compound & space group & system & functional & remark & result & expt. \\
\hline
In$_{6}$HgTe$_{4}$ (indium mercury telluride) & P$\bar{1}$ & (110)-oriented surface, 8.1 Å thick film & HSE12 & - & computed direct band gap 1.076 eV & - \\
MnAlB (manganese aluminum boride) & C2/m & neutral interstitial hydrogen, 36-atom supercell, elemental reference states & HSE06 & doubtful: it includes the strain energy of another functional's geometry & E$_{form}$ 0.70 eV & - \\
Sr$_{3}$Sn$_{4}$Sb (strontium tin antimonide) & I4/mcm & - & r²SCAN & - & a 8.966 Å; unit-cell edge length c 12.82 Å & - \\
NiAs-type MgSe & P6$_{3}$/mmc & neutral missing selenium atom, periodic cell with 36 atoms & r2SCAN-L & - & computed width of the largest electronic gap close to E$_{F}$ 1.387 eV; computed ε(lowest unoccupied) − ε(highest occupied) 1.387 eV & undoped MgSe (zinc blende, F-43m): band gap = 4.05 eV (300 K) \\